Simulation summary

Calculations on LaCo2GeP (I4mm) with PBEsol (remark: without LO-TO splitting) yield a maximum zone-center phonon frequency (no LO-TO splitting) of 362 cm^-1. Calculations on Ca2Pd (I4/mmm) with SevenNet-0 (machine-learned potential) (remark: without LO-TO splitting) yield a maximum zone-center phonon frequency (no LO-TO splitting) of 181 cm^-1. With r2SCAN, we obtain for AgCaAsS4 (I-4) (remark: without LO-TO splitting) a maximum zone-center phonon frequency (no LO-TO splitting) of 401 cm^-1. With MACE-MPA-0 (machine-learned potential), we obtain for Mg2Cd2Hg2TeS5 (C2) (+3% uniaxial strain along [010]) (remark: without LO-TO splitting) a maximum zone-center phonon frequency (no LO-TO splitting) of 309 cm^-1.